Simulation summary

monoclinic Na₂PO₃ (No. 12) by HSE => calculated band gap Eg 6.10 eV